Task: estimate the rev-vdW-DF2 result for O-precovered Ir(111) (7.8 O per nm²) with adsorbed IrF6 (surface cell area 1.03 nm²).
Answer: shortest interfacial F–Ir bond, adsorbate F to surface Ir 2.15 Å and length of the longest Ir-F bond within the adsorbed species 2.00 Å

Task: estimate the r2SCAN result for an In atom (with a share of the trapped electrons; neighbours O at 2.07, 2.20, 2.30 and 2.44 Å; nearest metal In at 2.90 Å; 1.64 Å from the defect) at an O vacancy with one H 2.5 Å away (charge -1; as H on metal; the missing O was bonded to 3 In and 1 Zn; the metals nearest to the vacant site are In at 1.6 Å, In at 1.8 Å, Zn at 2.7 Å, In at 2.7 Å and In at 3.3 Å) in amorphous In-Ga-Zn oxide (In:Ga:Zn = 5:1:3) (remark: such values missed their lab check, which had only other elements; a learned potential made the glass; metals trap two of the electrons, and in HSE06 such forms are almost never as stable as charge +1).
Answer: ¹¹⁵In quadrupolar coupling constant C_Q 265 MHz and quadrupolar asymmetry parameter η_Q 0.72

Task: estimate the r2SCAN+rVV10 result for the band of the bend of OH bonded to two Al (mixed with the Al-O stretch of OH bonded to two Al; the 3rd highest in wavenumber of 3 such; one mode per cell) at the reacting site after the step Ru(chd)(CO)3 → Ru(chd)(CO)2* + CO (chd = 1,3-cyclohexadiene) on (0001)-oriented α-Al2O3 with a hydroxylated surface (15.3 bridging OH sites/nm²) (cell area 1.4 nm²) (remark: the product may have lower forms; less sure, as it couples to atoms that were held).
Answer: contribution of the assigned motion to the band 41 %

Task: estimate the r2SCAN-D4/SMD//B3LYP-D4 result for the aqueous cleavage of the Si-O bond of SiH(SiH3)2-OH (a cluster model of silicon) by water (helped by H3PO4) (1 M etchant, 3 more waters treated explicitly, associative channel) (remark: this method missed its lab check).
Answer: relative Gibbs energy of the pre-reactive complex (25 °C, separated reactants as zero) 5.8 kJ mol⁻¹, G_rel of the Si–O bond-forming, H-transfer transition state TS1 (25 °C, zero at separated reactants) 61.8 kJ mol⁻¹, relative Gibbs energy of the intermediate adduct (25 °C, separated reactants taken as zero) 62.1 kJ mol⁻¹ and relative free energy of the product complex (PC) at 25 °C, with the sum of the isolated reactants set to zero 15.8 kJ mol⁻¹